1. Ru2PS2Br (space group P21), +0.75% biaxial strain in the (001) plane: DFT-LDA (remark: doubtful: the average over energy may be far from the value at the Fermi level itself, and can even change the other way) near-Fermi-level density of states (DOS, window half-width ≈ 0.4 eV) 0.212 states/eV per atom
2. AuAg9In2 (space group Cmmm), at p = 12 GPa: revTPSS near-Fermi-level density of states (DOS, window half-width ≈ 0.4 eV) 0.281 states/eV per atom
3. NbW3S8 (space group Pmm2), ε_biax = +3.6% in the (010) plane: GFN1-xTB (tight binding) near-Fermi-level density of states (DOS, window half-width ≈ 0.4 eV) 0.329 states/eV per atom, total energy per atom referenced to zero strain 27.08 meV atom⁻¹, average in-plane normal stress (+ tensile, − compressive) 6.527 GPa
4. Be12Pt (space group I4/mmm): DFT (PBEsol) near-Fermi-level density of states (DOS, window half-width ≈ 0.4 eV) 0.149 states/eV per atom
5. FeCo3S8 (space group R-3), ε_biax = +2% in the (0001) plane: LAK near-Fermi-level density of states (DOS, window half-width ≈ 0.4 eV) 0.369 states/eV per atom, spin polarisation in the vicinity of the Fermi level 68.99 %, maximum atom-resolved spin moment 1.831 Bohr magnetons
6. Mn2FeTe3 (space group R32), ε_biax = -2.25% in the (0001) plane: DFT (PBEsol) near-Fermi-level density of states (DOS, window half-width ≈ 0.4 eV) 1.025 states/eV per atom, spin polarisation in the vicinity of the Fermi level -40.12 %, maximum atom-resolved spin moment 3.588 Bohr magnetons
7. Ti8CN3 (space group C222), ε_biax = +1.2% in the (001) plane: DFT (r2SCAN) near-Fermi-level density of states (DOS, window half-width ≈ 0.4 eV) 0.474 states/eV per atom, total energy per atom referenced to zero strain 3.325 meV atom⁻¹, average in-plane normal stress (+ tensile, − compressive) 3.659 GPa
8. Ge3C2Si (space group P63/mmc): DFT-LDA near-Fermi-level density of states (DOS, window half-width ≈ 0.4 eV) 0.274 states/eV per atom
9. Sc2Fe3Ga (space group P63/mmc): DFT (PBE) near-Fermi-level density of states (DOS, window half-width ≈ 0.4 eV) 0.922 states/eV per atom, spin polarisation in the vicinity of the Fermi level -21.61 %, maximum atom-resolved spin moment 1.631 Bohr magnetons
10. Nb4CS3 (space group P3m1): DFT (r2SCAN) near-Fermi-level density of states (DOS, window half-width ≈ 0.4 eV) 0.610 states/eV per atom
11. K3W4O12 (space group Im-3m), under uniaxial strain of -1% in the [001] direction: DFT (PBEsol) near-Fermi-level density of states (DOS, window half-width ≈ 0.4 eV) 0.172 states/eV per atom, total energy per atom referenced to zero strain 1.971 meV atom⁻¹, σ_uniaxial (tensile > 0) -5.260 GPa
12. WMo3Te8 (space group Pm), at p = 4 GPa: DFT-LDA near-Fermi-level density of states (DOS, window half-width ≈ 0.4 eV) 0.329 states/eV per atom